DFT results

- Zn-decorated bcc Mo Σ11(332)[1-10] symmetric tilt GB, replacing Mo, 1.07 solute atoms per nm²: r2SCAN nearest-neighbour Zn–Mo spacing (minimum) 2.54 Å, Bader partial charge on the Zn solute -0.39 e, grain boundary expansion relative to the clean boundary, measured along the boundary normal -0.03 Å